DFT results

Crystal	System	Theory	Calculated smallest direct gap [eV]
SnS₂ (tin(IV) sulfide)	nanosheet, untwisted bilayer, S over a subsurface S site of the other layer	LDA	1.641
MoSe₂ (molybdenum diselenide)	nanosheet	PBEsol	1.566
AsSbSe2Te	sheet, two layers, parallel, Se over Se	HSE03	0.829
WS₂ (tungsten disulphide)	nanosheet, bilayer, one layer rotated by 180°, S directly above W	PBE+D3(BJ)	1.886